DFT results

We ran DFT-r2SCAN on a neutral Se vacancy (VSe) (site 3 of 6) in a sheet of In4Se3S (32-atom simulation cell) and found that its height between the outermost atoms is 5.613 Å, its mean outward shift of the defect site's first shell of neighbours is -0.267 Å and its largest shift of a host atom is 0.443 Å.

When a neutral Se vacancy (site 1 of 3) in a sheet of Hf3TiS5Se3 (36-atom cell) is calculated with DFT-PBEsol, the height between the outermost atoms is 3.226 Å, the mean outward shift of the defect site's first shell of neighbours is 0.375 Å and the largest shift of a host atom is 0.450 Å.